Simulation summary

1. a free-standing (111) film of 5 cation layers cut from polar orthorhombic (Pca21) Hf0.5Zr0.5O2, polar axis c, Hf and Zr in alternate planes, with 1 × (O replaced by 2 Cl) on each face per 45 Å² cell: LDA on r²SCAN+rVV10 geometries (remark: not checked against measurements; it may have no barrier to the lower form; only metastable) vacuum level offset ΔE_vac (positive polar face minus negative polar face) -2.00 eV